First-principles data

Calculations on wz-ZnS with a cation-site Mg concentration of 4.17% (zero stress, single Zn46Mg2S48 SQS, homogeneous polarization switching via the nonpolar h-BN-like phase) with DFT (LDA) (remark: not checked against measurements) yield a ΔEsw (switching barrier) of 346.6 meV per formula unit and an energy offset of the reversed-polarization state from the starting state, without dopant migration of 0.0 meV per formula unit.
With B2GP-PLYP-D3(BJ)//ωB97X-D3(BJ), we obtain for the gas-phase ion-pair formation e⁻ + Co(EtCp)(OH) → Co(OH)⁺ + EtCp⁻ + e⁻ (remark: not checked against measurements) a 0 K thermochemical limit for the reaction of 9.75 eV.
With r²SCAN+rVV10, we obtain for an Ag(001) top electrode / P4mm PbTiO3(001) / SrO-terminated SrRuO3(001) bottom electrode stack under short-circuit conditions (17 cation planes thick, ending in TiO2, cubic perovskite SrRuO3 and fcc Ag strained to fit the film, abrupt single-domain model, polarized away from the top interface, reached by spontaneous reversal from the opposite polarity, at the interface that the polarization points toward) (remark: not checked against measurements; the top electrode is strained by up to 5.0%; the film reconstructed here) an interfacial Ti–O contact density (Ti in the film, O in the electrode) of 6.6 per nm², a smallest interatomic separation between film-side Ti and electrode-side O of 1.80 Å, an average length of interfacial contacts between Ti atoms of the film and O atoms of the electrode of 1.80 Å, an interfacial O–Sr contact density (O in the film, Sr in the electrode) of 26.6 per nm², a smallest interatomic separation between film-side O and electrode-side Sr of 2.98 Å and an average length of interfacial contacts between O atoms of the film and Sr atoms of the electrode of 2.98 Å.
Calculations on an In atom (bonded to 6 O; 3.27 Å from the defect) at interstitial H (charge -1; as H on metal; nearest metals Zn at 1.6 Å, Ga at 1.8 Å, In at 2.8 Å, In at 3.1 Å and In at 3.3 Å) in non-crystalline In–Ga–Zn oxide with [In]:[Ga]:[Zn] = 2:1:2 with HSE06 on r²SCAN geometries (remark: such values missed their lab check, which had only other elements; a learned potential made the glass; usually not the lowest form at this charge; the sign means little, as η is near 1) yield a C_Q(¹¹⁵In) of -154 MHz.